{"formula": "P42/nmc tetragonal HfO₂, Y on 6.25% of cation sites, compensating O vacancies on 1.56% of O sites", "case": "on a (001) polar-phase template at 0% epitaxial strain, in its own energetically favored orientation, one Hf₃₀Y₂O₆₃ quasirandom configuration", "xc": "DFT (PBEsol)", "remark": "the same calculation in r2SCAN+rVV10 missed its lab check; the tetragonal cell is distorted, and is tetragonal only on average", "energy relative to the polar orthorhombic Pca2_1 film [meV per formula unit]": 41.3}
{"formula": "silicon vacancy close to the interface between a SiO₂ overlayer and 4H-SiC(11̄00)", "case": "interface 1, 5.5 Å deep in SiC (4H polytype), site with C coordination number 4", "xc": "HISS", "remark": "one site in one model; shallow levels aren't counted; the defect moves or rebonds away from this site", "equilibrium defect charge at EF − EV = 0, referenced to the 4H-SiC valence band [e]": 2, "equilibrium defect charge with EF aligned to the bottom of the conduction band of 4H-SiC [e]": -3}
{"formula": "amorphous In-Ga oxide (In:Ga = 1:2)", "case": "Ga atom (bonded to 4 O at 1.83 to 1.91 Å), defect-free, quenched sample 7", "xc": "DFT (r2SCAN)", "remark": "such values missed their lab check; a learned potential made the glass", "⁷¹Ga C_Q [MHz]": 16.6, "quadrupole asymmetry parameter η": 0.68}
{"formula": "amorphous SnO2", "case": "reaction Sn-O + H2 → Sn-H + H-O of one molecule with one Sn-O bond, at one 2.05 Å bond picked for a low transition state, with the attacked Sn bonded to 5 O, and the leaving O to 3 Sn at angles of 102° and 131° to the bond", "xc": "r2SCAN+rVV10", "remark": "a learned potential made the glass; other bonds change too; reducing the cations instead may be far more favourable; the H passes by way of another atom; the attacked bond doesn't fully break", "zero-point energy correction to the transition-state energy relative to the free gas and the empty glass [eV]": 0.14}